Calculated properties

C12H24B2F8Na5NdO21 (R32) by r2SCAN+rVV10 -> electron DOS effective mass 14 m0, conduction-band effective DOS at room temperature 1.3e+21 cm⁻³, energy difference between the first and second conduction bands 0.12 eV, m_h 29 m0, m_dh* 16 m0, effective density of states for holes at room temperature 1.5e+21 cm⁻³
CsIn(SO4)2 (P-3) by DFT (r2SCAN) -> electron DOS effective mass 0.77 m0, conduction-band effective DOS at room temperature 1.7e+19 cm⁻³, energy difference between the first and second conduction bands 2.45 eV, m_h 4.8 m0, m_dh* 7.4 m0, effective density of states for holes at room temperature 5.1e+20 cm⁻³
RbIF6 (R-3) by DFT (r2SCAN) -> electron DOS effective mass 8.0 m0, conduction-band effective DOS at room temperature 5.7e+20 cm⁻³, energy difference between the first and second conduction bands 0.10 eV, m_h 12 m0, m_dh* 15 m0, effective density of states for holes at room temperature 1.5e+21 cm⁻³
BaSiAs2 (I-42d) by r2SCAN+rVV10 -> electron DOS effective mass 0.46 m0, conduction-band effective DOS at room temperature 7.8e+18 cm⁻³, energy difference between the first and second conduction bands 1.10 eV, m_h 0.41 m0, m_dh* 0.43 m0, effective density of states for holes at room temperature 7e+18 cm⁻³
Cs3BaNi2F9 (P-3m1) by r2SCAN+U -> electron DOS effective mass 12 m0, conduction-band effective DOS at room temperature 1e+21 cm⁻³, energy offset of the next same-spin conduction band 0.04 eV, m_h 46 m0, m_dh* 32 m0, effective density of states for holes at room temperature 4.5e+21 cm⁻³
NaCu2TeCl8 (P-1) by r2SCAN+rVV10 -> electron DOS effective mass 4.0 m0, conduction-band effective DOS at room temperature 2e+20 cm⁻³, energy offset of the next same-spin conduction band 1.70 eV, separation between the spin-up and spin-down conduction band minima 1.77 eV, m_h 1.5 m0, m_dh* 1.6 m0
CuFeBr2Cl2 (P1) by r2SCAN+U+rVV10 -> electron DOS effective mass 19 m0, conduction-band effective DOS at room temperature 2.1e+21 cm⁻³, energy offset of the next same-spin conduction band 0.10 eV, m_h 8.5 m0, m_dh* 8.2 m0, effective density of states for holes at room temperature 5.9e+20 cm⁻³
CeBr2 (R3m) by r2SCAN+rVV10 -> electron DOS effective mass 19 m0, conduction-band effective DOS at room temperature 2e+21 cm⁻³, energy offset of the next same-spin conduction band 0.07 eV, separation between the spin-up and spin-down conduction band minima 0.36 eV, m_h 2.3 m0, m_dh* 3.5 m0
RbBi (P21/c) by r2SCAN+rVV10 -> electron DOS effective mass 1.1 m0, conduction-band effective DOS at room temperature 2.9e+19 cm⁻³, energy difference between the first and second conduction bands 0.02 eV, m_h 1.6 m0, m_dh* 2.6 m0, effective density of states for holes at room temperature 1e+20 cm⁻³
LiCaBiF6 (P-31c) by DFT (r2SCAN) -> electron DOS effective mass 1.2 m0, conduction-band effective DOS at room temperature 3.2e+19 cm⁻³, energy difference between the first and second conduction bands 0.51 eV, m_h 2.2 m0, m_dh* 3.0 m0, effective density of states for holes at room temperature 1.3e+20 cm⁻³
K4Ni3F10 (I4/mmm) by r2SCAN+U -> electron DOS effective mass 5.9 m0, conduction-band effective DOS at room temperature 3.6e+20 cm⁻³, energy offset of the next same-spin conduction band 0.01 eV, m_h 43 m0, m_dh* 26 m0, effective density of states for holes at room temperature 3.4e+21 cm⁻³
Ca2ZnO3 (Immm) by DFT (r2SCAN) -> electron DOS effective mass 0.39 m0, conduction-band effective DOS at room temperature 6e+18 cm⁻³, energy difference between the first and second conduction bands 2.46 eV, m_h 1.7 m0, m_dh* 7.9 m0, effective density of states for holes at room temperature 5.5e+20 cm⁻³
InTeS (P2_1/c) by r2SCAN+rVV10 -> electron DOS effective mass 0.50 m0, conduction-band effective DOS at room temperature 8.9e+18 cm⁻³, energy difference between the first and second conduction bands 0.02 eV, m_h 0.39 m0, m_dh* 2.9 m0, effective density of states for holes at room temperature 1.2e+20 cm⁻³
AgInSiS4 (I-4) by DFT (r2SCAN) -> electron DOS effective mass 0.29 m0, conduction-band effective DOS at room temperature 3.9e+18 cm⁻³, energy difference between the first and second conduction bands 1.50 eV, m_h 1.3 m0, m_dh* 2.5 m0, effective density of states for holes at room temperature 1e+20 cm⁻³
Rb2NbI4Cl2 (C2/m) by r2SCAN+rVV10 -> electron DOS effective mass 3.9 m0, conduction-band effective DOS at room temperature 2e+20 cm⁻³, energy offset of the next same-spin conduction band 0.07 eV, m_h 6.7 m0, m_dh* 8.6 m0, effective density of states for holes at room temperature 6.4e+20 cm⁻³
C8H7Br2NO (P2_1/c) by r2SCAN+rVV10 -> electron DOS effective mass 12 m0, conduction-band effective DOS at room temperature 1.1e+21 cm⁻³, energy difference between the first and second conduction bands 0.00 eV, m_h 2.5 m0, m_dh* 2.8 m0, effective density of states for holes at room temperature 1.2e+20 cm⁻³
Rb3Pr2PmO6 (C2/m) by DFT (r2SCAN) -> electron DOS effective mass 1.4 m0, conduction-band effective DOS at room temperature 3.9e+19 cm⁻³, energy difference between the first and second conduction bands 0.72 eV, m_h 3.4 m0, m_dh* 11 m0, effective density of states for holes at room temperature 9.7e+20 cm⁻³
WPO5 (P212121) by r2SCAN+U -> electron DOS effective mass 5.3 m0, conduction-band effective DOS at room temperature 3e+20 cm⁻³, energy offset of the next same-spin conduction band 0.00 eV, separation between the spin-up and spin-down conduction band minima 0.18 eV, m_h 1.6 m0, m_dh* 2.9 m0
Ba2InPuO6 (P-1) by DFT (r2SCAN) -> electron DOS effective mass 25 m0, conduction-band effective DOS at room temperature 3.1e+21 cm⁻³, energy offset of the next same-spin conduction band 0.15 eV, separation between the spin-up and spin-down conduction band minima 0.48 eV, m_h 3.8 m0, m_dh* 3.3 m0
NaAtBr2 (R-3m) by r2SCAN+rVV10 -> electron DOS effective mass 0.63 m0, conduction-band effective DOS at room temperature 1.3e+19 cm⁻³, energy difference between the first and second conduction bands 3.05 eV, m_h 1.8 m0, m_dh* 3.1 m0, effective density of states for holes at room temperature 1.4e+20 cm⁻³
SrTiN2 (P4/nmm) by DFT (r2SCAN) -> electron DOS effective mass 1.1 m0, conduction-band effective DOS at room temperature 2.8e+19 cm⁻³, energy difference between the first and second conduction bands 1.65 eV, m_h 0.60 m0, m_dh* 1.7 m0, effective density of states for holes at room temperature 5.8e+19 cm⁻³
CoNb2O6 (P4_2/mnm) by r2SCAN+U -> electron DOS effective mass 4.6 m0, conduction-band effective DOS at room temperature 2.5e+20 cm⁻³, energy offset of the next same-spin conduction band 0.01 eV, m_h 5.1 m0, m_dh* 6.5 m0, effective density of states for holes at room temperature 4.1e+20 cm⁻³
C4H4ON2S (P-1) by r2SCAN+rVV10 -> electron DOS effective mass 2.9 m0, conduction-band effective DOS at room temperature 1.2e+20 cm⁻³, energy difference between the first and second conduction bands 0.08 eV, m_h 4.7 m0, m_dh* 7.2 m0, effective density of states for holes at room temperature 4.9e+20 cm⁻³
Ag2In2GeS6 (Cc) by DFT (r2SCAN) -> electron DOS effective mass 0.25 m0, conduction-band effective DOS at room temperature 3.1e+18 cm⁻³, energy difference between the first and second conduction bands 0.72 eV, m_h 1.5 m0, m_dh* 1.4 m0, effective density of states for holes at room temperature 4.4e+19 cm⁻³